hydroxylated anatase TiO2(001) slab with 4.7 terminally bound OH per nm² of surface, Si atom (in Cl5Si2; bonded to 2 Cl and Si, and to O of the surface) of the adsorbed product of the step O-H* + Si2Cl6 → O-Si(SiCl3)Cl2* + HCl (SiCl3 = trichlorosilyl), at a coverage of 0.78/nm² by HSE06 ΔSCF on r2SCAN+rVV10 geometries (remark: not checked against measurements; the real surface's full reconstruction is left out; the product may have lower forms) → Si 2p3/2 binding energy shift relative to Si bonded to 3 Cl and Si in gas-phase Si2Cl6 -1.41 eV
hydroxylated monoclinic HfO2(-111) surface (2.3 terminal OH/nm², 2.3 bridging OH/nm²), Si atom (in I3Si; bonded to 3 I, and to O of the surface) of reacted SiI4 (split into I3Si (on Hf and O) and I (on Hf)), at a coverage of 0.76/nm² by PBEsol ΔSCF on r2SCAN+rVV10 geometries (remark: not checked against measurements; other products may be lower) → Si 2p3/2 binding energy shift relative to Si bonded to 4 I in gas-phase SiI4 -1.07 eV